{"compound": "LaPtCuSn2", "space_group": "P21/m", "method": "r2SCAN meta-GGA", "volume [Å³/atom]": 22.1}
{"compound": "Na3Sr9Ag2", "space_group": "P-3m1, No. 164", "method": "r2SCAN meta-GGA", "formation energy [eV/atom]": -0.03}
{"compound": "VFeAs2", "space_group": "Pmc21, No. 26", "system": "H_{i}", "method": "r2SCAN meta-GGA", "binding energy of one added H atom [eV]": -0.86, "volume that one added H atom takes up [Å³]": 0.3, "change of the cell's net moment with one H atom added [μB]": 0.10, "net moment lost on adding one H atom [μB]": -0.10}
{"compound": "MgCdZn2Se4", "space_group": "I-42m, No. 121", "method": "TASK", "calculated excess of the least direct gap over the band gap in TASK [eV]": 0.00}